First-principles data

compound	space group	theory	remark	energy of mixing from PtZn8 and PtCo8 in the I4/mmm structure [meV/atom]
intermetallic PtZn4Co4	Cm	LDA	doubtful: it includes the strain energy of another functional's geometry	-2.127
intermetallic PtZn5Co3	Imm2	r²SCAN	doubtful: it includes the strain energy of another functional's geometry	50.27